Simulation summary

the Cs-Rb-Pt-Cd compound CsRbPtCd (F-43m) was studied in HSE06, where its computed electronic band gap equals 0.00 eV.
rubidium nickel phosphide (Rb2NiP2) (Cmcm) was studied in HSE06, where its computed electronic band gap equals 1.86 eV.
LiGaSiO4 (C2221) was studied in r²SCAN, where its computed electronic band gap equals 4.93 eV.
Within HSE06, SrLaTiMoO6 (Pc) is found to have a computed electronic band gap of 2.03 eV.